First-principles data

[B2GP-PLYP-D3(BJ)//ωB97X-D3(BJ)] the gas-phase dissociative electron attachment e⁻ + Zn(NHtBu)2 → Zn(NHtBu) + NHtBu⁻ (remark: not checked against measurements): thermodynamic threshold (T = 0 K) = 2.70 eV
[B2GP-PLYP-D3(BJ)//ωB97X-D3(BJ)] gas-phase dissociative electron attachment e⁻ + ZnCl(OMe) → ZnCl⁻ + OCH3 (remark: not checked against measurements): thermodynamic threshold (T = 0 K) = 1.38 eV
[B2GP-PLYP-D3(BJ)//ωB97X-D3(BJ)] gas-phase dissociative electron attachment e⁻ + TiCpBr2 → TiBr2⁻ + Cp (remark: not checked against measurements; a ground state's spin is unsure): thermodynamic threshold (T = 0 K) = 2.80 eV
[CCSD(T)//ωB97X-D3(BJ)] gas-phase dissociative ionization e⁻ + SeH(SiMe3) → Se(SiMe3)⁺ + H + 2 e⁻ (remark: not checked against measurements): thermodynamic threshold (T = 0 K) = 11.75 eV
[r²SCAN-D4//ωB97X-D3(BJ)] the gas-phase dissociative electron attachment e⁻ + ReS3 → ReS2⁻ + S (remark: not checked against measurements): thermodynamic threshold (T = 0 K) = 2.84 eV
[r²SCAN-D4//ωB97X-D3(BJ)] the gas-phase dissociative ionization e⁻ + WOCl → WO⁺ + Cl + 2 e⁻ (remark: not checked against measurements): thermodynamic threshold (T = 0 K) = 12.55 eV
[ωB97M-V//ωB97X-D3(BJ)] gas-phase dissociative ionization e⁻ + InCl2(OMe) → InCl2⁺ + OCH3 + 2 e⁻ (remark: not checked against measurements): thermodynamic threshold (T = 0 K) = 10.93 eV
[B2GP-PLYP-D3(BJ)//ωB97X-D3(BJ)] process e⁻ + Co(SiH3)(CO)2 → Co(CO)2 + SiH3⁻ (dissociative attachment, gas phase) (remark: not checked against measurements; the double hybrid and the other functionals disagree; a ground state's spin is unsure; spin-contaminated): thermodynamic threshold (T = 0 K) = -0.22 eV
[B2GP-PLYP-D3(BJ)//ωB97X-D3(BJ)] gas-phase Zn(SH)⁺ production via e⁻ + Zn(SH)2 → Zn(SH)⁺ + SH + 2e⁻ (remark: not checked against measurements): thermodynamic threshold (T = 0 K) = 11.64 eV
[PBE0-D3(BJ)//ωB97X-D3(BJ)] the gas-phase dissociative ionization e⁻ + SiCl3(OH) → SiCl2(OH)⁺ + Cl + 2 e⁻ (remark: not checked against measurements): thermodynamic threshold (T = 0 K) = 12.28 eV
[r²SCAN-D4//ωB97X-D3(BJ)] electron-induced heterolytic cleavage SiH2ClI → SiHClI⁺ + H⁻ in the gas phase (remark: not checked against measurements): thermodynamic threshold (T = 0 K) = 10.57 eV
[ωB97M-V//ωB97X-D3(BJ)] gas-phase electron-impact dissociative ionization e + MoO2ClI → MoO2Cl⁺ + I + 2e (remark: not checked against measurements): thermodynamic threshold (T = 0 K) = 12.07 eV